First-principles data

We ran RPBE on N on Se's site next to Nb on W's site in 2H-WSe2 [P63/mmc] (2H polytype, at the measured lattice, charge 0, Cs symmetry) and found that its mean distance from N to 2 W neighbours (for the defect's N) is 1.999 Å.